Calculated properties

crystal  space group  system  functional  remark  result
cubic CoSiTa  F-43m  -  SevenNet-l3i5 (machine-learned potential)  -  lowest zone-center optical phonon frequency (negative if imaginary) 212.4 cm^-1
tetragonal PbTe4Zn3  I-42m  -  r2SCAN meta-GGA  -  atomic volume 32.5 Å^3/atom
orthorhombic InTi5  Cmmm  +0.75% uniaxial strain along [010]  mBEEF  -  D(E) averaged from about 0.2 eV below to about 0.2 eV above EF 1.311 states/eV per atom
C8H10N2  P21/c  at 2 GPa  non-SCC DFTB+LJ (tight binding)  doubtful  electron effective mass m* 9.32 m_0
cubic Cu3In8Ir  Pm-3m  -  optB86b-vdW  doubtful  D(E) averaged from about 0.4 eV below to about 0.4 eV above EF 0.402 states/eV per atom
TiTaFeRh  F-43m  -  r2SCAN meta-GGA  -  bulk elastic modulus 202 GPa
hexagonal Co3Ir3W2  P-6m2  -  mBEEF  -  theoretical bandgap energy 0.00 eV
orthorhombic Al3As3InP  Pmm2  -  B3PW91  -  theoretical minimum vertical band gap 2.463 eV
rhombohedral Br6PtSr  R-3  -  PET-OMat-S (machine-learned potential)  without LO-TO splitting  top zone-centre optical mode 211 cm^-1
monoclinic GaS3Sb3Te3  Pm  -1.5% uniaxial strain along [010]  r2SCAN+rVV10  -  reflectivity at 589 nm 53.86 %; refractive index n (λ = 589 nm) 4.618; refractive index n (λ = 193 nm) 1.211; 193 nm extinction coefficient 1.715
triclinic C10H18Br2N4S2Sn  P-1  -2.4% uniaxial strain along [010]  rVV10  doubtful: the cells may differ in a second way, such as a distortion that only some of them made, so their differences needn't come from the stated change  electron effective mass m* 2.60 m_0
tetragonal CuVZn2  P4/mmm  -  PBEsol+DMFT  not the ground state  largest paramagnetic-state d-shell local moment at long times 2.055 μ_B; maximum equal-time d-shell moment 2.755 μ_B